First-principles data

PBE0-D3(BJ) run on gaseous TiFCl3 finished: dipole moment = 0.24 D, HOMO energy = -9.65 eV, computed HOMO-LUMO gap = 6.03 eV, zero-point energy = 17.7 kJ/mol, standard entropy at 298 K = 352 J/(mol K), harmonic wavenumber of the strongest infrared band = 514 cm-1
scalar-relativistic r2SCAN run on Cu + Ag system (two neutral atoms in free space), μ < 0 if Ag is δ−, lowest-energy electronic solution found finished: dipole moment (1.3 Å apart) = -0.29 D, dipole moment (1.4 Å apart) = -0.18 D, dipole moment (1.5 Å apart) = -0.03 D, dipole moment (1.6 Å apart) = 0.09 D, dipole moment (1.8 Å apart) = 0.25 D, dipole moment (2 Å apart) = 0.33 D
ωB97M-V without VV10//ωB97X-D3(BJ) run on gaseous GaMe2(SH), name: dimethyl(sulfanyl)gallium finished: dipole moment = 1.95 D
scalar-relativistic r2SCAN run on an isolated pair of neutral Ar and Pt atoms, lowest electronic state found, positive if the Pt end is positive finished: dipole moment (0.7 Å apart) = -0.68 D, dipole moment (0.8 Å apart) = -0.96 D, dipole moment (0.9 Å apart) = 0.40 D, dipole moment (1 Å apart) = 1.22 D, dipole moment (1.1 Å apart) = 1.56 D, dipole moment (1.2 Å apart) = 1.56 D
PBE0-D3(BJ) run on gaseous WCl(OiPr)5 finished: dipole moment = 2.27 D, HOMO energy = -7.39 eV, computed HOMO-LUMO gap = 5.60 eV, zero-point energy = 1297.3 kJ/mol, standard entropy at 298 K = 810 J/(mol K), harmonic wavenumber of the strongest infrared band = 1018 cm-1
PBE0-D3(BJ) run on gaseous TaF5(OMe2) finished: dipole moment = 5.11 D, HOMO energy = -9.54 eV, computed HOMO-LUMO gap = 7.92 eV, zero-point energy = 246.2 kJ/mol, standard entropy at 298 K = 463 J/(mol K), harmonic wavenumber of the strongest infrared band = 641 cm-1
PBE0-D3(BJ) run on gaseous MoH5 finished: dipole moment = 1.23 D, HOMO energy = -6.95 eV, computed HOMO-LUMO gap = 4.45 eV, zero-point energy = 89.8 kJ/mol, standard entropy at 298 K = 259 J/(mol K), harmonic wavenumber of the strongest infrared band = 1890 cm-1
ωB97M-V without VV10//ωB97X-D3(BJ) run on gaseous MoO2Cl(NEtMe), name: chloro(ethylmethylamido)dioxomolybdenum finished: dipole moment = 4.95 D
ωB97M-V without VV10//ωB97X-D3(BJ) run on gaseous RhF2(OH), name: difluoro(hydroxo)rhodium finished: dipole moment = 1.26 D
rev-vdW-DF2 run on gaseous AlBr3, the monomer of Al2Br6, from the crystal with space group P21/c, 2 formula units per primitive cell finished: dipole moment = 0.00 D, lowest harmonic wavenumber = 87 cm-1
PBE0-D3(BJ) run on gaseous Hf(NCO)(OMe)3 finished: dipole moment = 4.50 D, HOMO energy = -7.95 eV, computed HOMO-LUMO gap = 7.50 eV, zero-point energy = 361.0 kJ/mol, standard entropy at 298 K = 532 J/(mol K), harmonic wavenumber of the strongest infrared band = 2352 cm-1
rev-vdW-DF2 run on gaseous Ir(C5H7O3)3 (C5H7O3 has SMILES COC(=O)C=C(C)[O-]), from the crystal with space group P-1, 2 formula units per primitive cell, hypothetical packing copied from the Al analogue finished: dipole moment = 2.48 D, mean Ir-O bond length = 2.025 Å
ωB97M-V without VV10//ωB97X-D3(BJ) run on gaseous FeCpCl(CO), name: carbonylchloro(cyclopentadienyl)iron (remark: a ground state's spin is unsure) finished: dipole moment = 4.38 D
rev-vdW-DF2 run on gaseous Co(iPr-amd)2, from the crystal with space group C2/c, 2 formula units per primitive cell, an ordered model of a disordered crystal finished: dipole moment = 0.16 D, lowest harmonic wavenumber = 17 cm-1, mean Co-N bond length = 1.998 Å
ωB97M-V without VV10//ωB97X-D3(BJ) run on gaseous ScCl2(NEtMe), name: dichloro(ethylmethylamido)scandium finished: dipole moment = 3.40 D
ωB97X-D3(BJ) run on gaseous Ta((CH3)3CNH)Cl4 finished: dipole moment = 4.37 D
PBE0-D3(BJ) run on gaseous Rh(acac)(cod), acac: acetylacetonate, cod: 1,5-cyclooctadiene finished: dipole moment = 0.66 D, HOMO energy = -5.79 eV, computed HOMO-LUMO gap = 4.77 eV, zero-point energy = 779.6 kJ/mol, standard entropy at 298 K = 527 J/(mol K)
ωB97M-V without VV10//ωB97X-D3(BJ) run on gaseous PdCp(OH), name: (cyclopentadienyl)(hydroxo)palladium (remark: a ground state's spin is unsure) finished: dipole moment = 3.05 D
ωB97M-V without VV10//ωB97X-D3(BJ) run on gaseous P(OH), name: hydroxophosphorus finished: dipole moment = 1.55 D
ωB97M-V without VV10//ωB97X-D3(BJ) run on gaseous CF2=CH, name: 2,2-difluorovinyl radical finished: dipole moment = 1.34 D
scalar-relativistic r2SCAN run on H + Rb system (two neutral atoms in free space), μ < 0 if Rb is δ−, lowest-energy electronic solution found finished: dipole moment (0.25 Å apart) = 1.04 D, dipole moment (0.3 Å apart) = 1.13 D, dipole moment (0.35 Å apart) = 1.37 D, dipole moment (0.4 Å apart) = 1.77 D, dipole moment (0.45 Å apart) = 2.28 D, dipole moment (0.5 Å apart) = 2.78 D
ωB97M-V without VV10//ωB97X-D3(BJ) run on gaseous AsHBr2, name: dibromoarsine finished: dipole moment = 1.75 D
ωB97X-D3(BJ) run on gaseous Al(CH3)3 finished: dipole moment = 0.01 D
scalar-relativistic r2SCAN run on an isolated pair of neutral Li and Se atoms, lowest electronic state found, positive if the Se end is positive finished: dipole moment (0.1 Å apart) = 2.04 D, dipole moment (0.125 Å apart) = 2.59 D, dipole moment (0.15 Å apart) = 3.03 D, dipole moment (0.2 Å apart) = 3.38 D, dipole moment (0.25 Å apart) = 3.56 D, dipole moment (0.3 Å apart) = 3.69 D
ωB97M-V without VV10//ωB97X-D3(BJ) run on gaseous CuCp(C2Me2), name: (2-butyne)(cyclopentadienyl)copper finished: dipole moment = 3.84 D
ωB97M-V without VV10//ωB97X-D3(BJ) run on gaseous MoF5(SMe), name: pentafluoro(methanethiolato)molybdenum finished: dipole moment = 4.00 D
ωB97M-V without VV10//ωB97X-D3(BJ) run on gaseous GaMe3(C2H4), name: (ethylene)trimethylgallium finished: dipole moment = 1.69 D
ωB97X-D3(BJ) run on gaseous Si(CH3)3(SiCl(OSiH3)2) finished: dipole moment = 1.61 D
rev-vdW-DF2 run on gaseous Ti(C4H12AsClN2)(NMe2)Cl3 (C4H12AsClN2 has SMILES CN(C)[As](Cl)N(C)C), from the crystal with space group P21/c, 4 formula units per primitive cell finished: dipole moment = 3.30 D, mean Ti-Cl bond length = 2.315 Å, mean Ti-N bond length = 2.244 Å, mean Ti-As bond length = 3.150 Å
ωB97X-D3(BJ) run on gaseous cyclo[CHCHCHCHNH] finished: dipole moment = 1.93 D
rev-vdW-DF2 run on gaseous La2(C4H14NSi2)6 (C4H14NSi2 has SMILES C[SiH](C)[N-][SiH](C)C), from the crystal with space group P-1, 2 formula units per primitive cell finished: dipole moment = 2.03 D, lowest harmonic wavenumber = 19 cm-1, mean La-N bond length = 2.508 Å, mean bridged La-La distance = 3.903 Å
ωB97M-V without VV10//ωB97X-D3(BJ) run on gaseous SbH2Et, name: ethyldihydridoantimony finished: dipole moment = 0.88 D